First-principles data

crystal; space group; system; functional; remark; result
CoSi; #198; freestanding (100) thin film (t = 1.75 nm), ordered adsorption of 5.2 H atoms per nm² on the upper surface of a film 32 atomic layers thick, both surfaces ending in Co/Si and cut 0.87 Å above the next Co/Si layer, current flow at 300 K along the in-plane <100> direction that conducts less; RPBE on rescaled r2SCAN geometries; "not checked against measurements; functionals differ widely on its moments"; "conductance per unit width in the ballistic limit 3.53 G₀/nm; area-specific ballistic conductance G_bal/A 0.153 ×10¹⁵ S/m²; ratio of ballistic conductance per cross-sectional area to that of the bulk 2.04; conductivity normalised by its bulk value at the same constant τ 1.48; ratio of majority-spin to total ballistic conductance 55 %; ballistic conductance ratio G/G_clean (same crystallographic direction) 0.852"
Au; Fm-3m; free-standing 5 nm thick (111) film, 21 atomic layers, 300 K, current along [1-21]; r²SCAN; not checked against measurements; "conductance per unit width in the ballistic limit 53.4 G₀/nm; area-specific ballistic conductance G_bal/A 0.827 ×10¹⁵ S/m²; ratio of ballistic conductance per cross-sectional area to that of the bulk 0.956; conductivity normalised by its bulk value at the same constant τ 0.946"
TiSi2; #70; freestanding (111) thin film (t = 0.87 nm), a the shortest and c the longest lattice parameter, 14-atomic-layer film, Si-terminated top and bottom by a cut 0.28 Å above the next Si layer, F coverage of 4.4 atoms/nm² as an ordered layer on the top face, temperature 300 K, transport direction [1-10]; RPBE on rescaled r2SCAN geometries; not checked against measurements; "ballistic electrical conductance per unit width with a rigid -0.2 eV shift of the Fermi level 3.61 G₀/nm; ballistic electrical conductance per unit width with a rigid -0.1 eV shift of the Fermi level 3.88 G₀/nm; ballistic electrical conductance per unit width with a rigid +0.1 eV shift of the Fermi level 3.57 G₀/nm; ballistic electrical conductance per unit width with a rigid +0.2 eV shift of the Fermi level 2.81 G₀/nm"
Ni; #225; freestanding (111) thin film (t = 2.2 nm), 11 atomic layers thick, [10-1] transport direction, T = 300 K; GGA-PBEsol; not checked against measurements; "conductance per unit width in the ballistic limit 46.0 G₀/nm; area-specific ballistic conductance G_bal/A 1.62 ×10¹⁵ S/m²; ratio of ballistic conductance per cross-sectional area to that of the bulk 0.851; conductivity normalised by its bulk value at the same constant τ 0.802; ratio of majority-spin to total ballistic conductance 32 %"
Re; #194; freestanding (0001) thin film (t = 0.67 nm), 3 atomic layers thick, [11-20] transport direction, T = 300 K; PBEsol on rescaled r2SCAN geometries; not checked against measurements; "ballistic electrical conductance per unit width with a rigid -0.2 eV shift of the Fermi level 14.3 G₀/nm; ballistic electrical conductance per unit width with a rigid -0.1 eV shift of the Fermi level 15.2 G₀/nm; ballistic electrical conductance per unit width with a rigid +0.1 eV shift of the Fermi level 14.5 G₀/nm; ballistic electrical conductance per unit width with a rigid +0.2 eV shift of the Fermi level 13.2 G₀/nm"
Pt2Si; #139; freestanding (001) thin film (t = 0.7 nm), 5 atomic layers, Si-terminated on both sides, T = 300 K, transport along [010]; RPBE on rescaled r2SCAN geometries; not checked against measurements; "conductance per unit width in the ballistic limit 5.68 G₀/nm; area-specific ballistic conductance G_bal/A 0.626 ×10¹⁵ S/m²; ratio of ballistic conductance per cross-sectional area to that of the bulk 1.28; conductivity normalised by its bulk value at the same constant τ 0.790"
Al3Sc; #221; freestanding (110) thin film (t = 1.3 nm), conduction along [001] at 300 K, ordered array of 4.2 chlorine adatoms per nm² on the upper face of 9 atomic layers ending in aluminum on both sides; r²SCAN; not checked against measurements; "ballistic electrical conductance per unit width with a rigid -0.2 eV shift of the Fermi level 9.36 G₀/nm; ballistic electrical conductance per unit width with a rigid -0.1 eV shift of the Fermi level 9.82 G₀/nm; ballistic electrical conductance per unit width with a rigid +0.1 eV shift of the Fermi level 8.74 G₀/nm; ballistic electrical conductance per unit width with a rigid +0.2 eV shift of the Fermi level 8.10 G₀/nm"
Al3Ir; P63/mmc; free-standing 0.77 nm thick (0001) film, 6 atomic layers, both faces Al-terminated and cut 1.32 Å above the next Al/Ir layer, 300 K, current along [11-20]; r²SCAN; "not checked against measurements; magnetic here, unlike the bulk, perhaps spuriously; another spin state competes"; "ballistic electrical conductance per unit width with a rigid -0.2 eV shift of the Fermi level 5.68 G₀/nm; ballistic electrical conductance per unit width with a rigid -0.1 eV shift of the Fermi level 5.84 G₀/nm; ballistic electrical conductance per unit width with a rigid +0.1 eV shift of the Fermi level 5.14 G₀/nm; ballistic electrical conductance per unit width with a rigid +0.2 eV shift of the Fermi level 4.73 G₀/nm"
Al3Ti; #139; freestanding (101) thin film (t = 2.88 nm), D0₂₂ phase, N = 33 layers, Al-terminated both sides, cut at 0.87 Å above the next Al layer, 300 K, j ∥ [1-1-1]; RPBE on rescaled r2SCAN geometries; not checked against measurements; "conductance per unit width in the ballistic limit 15.3 G₀/nm; area-specific ballistic conductance G_bal/A 0.406 ×10¹⁵ S/m²; ratio of ballistic conductance per cross-sectional area to that of the bulk 0.808; conductivity normalised by its bulk value at the same constant τ 0.661"
NbAs; I41md; free-standing 1.13 nm thick (112) film, 10 atomic layers, unlike faces with the top one Nb-terminated, with 3.2 F atoms/nm² adsorbed in an ordered layer on the top face, 300 K, current along [11-1]; PBEsol + non-self-consistent spin-orbit coupling on rescaled r2SCAN geometries; "not checked against measurements; functionals differ widely on its moments"; "conductance per unit width in the ballistic limit 2.96 G₀/nm; area-specific ballistic conductance G_bal/A 0.204 ×10¹⁵ S/m²; ratio of ballistic conductance per cross-sectional area to that of the bulk 7.13; conductivity normalised by its bulk value at the same constant τ 4.42"
Ti; #194; freestanding (10-10) thin film (t = 0.76 nm), 6-atomic-layer slab, Ti termination on both sides, each cut 0.85 Å above the adjacent layer, 300 K, current ∥ [0001]; PBEsol on rescaled r2SCAN geometries; "not checked against measurements; a lower magnetic state may have been missed; the relaxation wasn't fully converged; functionals differ widely on its moments"; "conductance per unit width in the ballistic limit 7.32 G₀/nm; area-specific ballistic conductance G_bal/A 0.752 ×10¹⁵ S/m²; ratio of ballistic conductance per cross-sectional area to that of the bulk 1.02; conductivity normalised by its bulk value at the same constant τ 0.685; ratio of majority-spin to total ballistic conductance 56 %"
PdSi; #62; freestanding (010) thin film (t = 0.69 nm), 4 atomic layers thick, [001] transport direction, T = 300 K; r²SCAN; not checked against measurements; "ballistic electrical conductance per unit width with a rigid -0.2 eV shift of the Fermi level 3.13 G₀/nm; ballistic electrical conductance per unit width with a rigid -0.1 eV shift of the Fermi level 3.43 G₀/nm; ballistic electrical conductance per unit width with a rigid +0.1 eV shift of the Fermi level 3.30 G₀/nm; ballistic electrical conductance per unit width with a rigid +0.2 eV shift of the Fermi level 3.51 G₀/nm"